## Co2ZrSi2 [I4/mmm], palladium atom occupying a cobalt lattice site, on 1 of 10 sublattice sites
DFT-r2SCAN results
substitutional energy: 0.2 eV

## MgAl2O4 [Cmcm], Se substituting for O (next to 2 Al and 2 Mg), 1 in 40
DFT-r2SCAN results
substitutional energy: 8.3 eV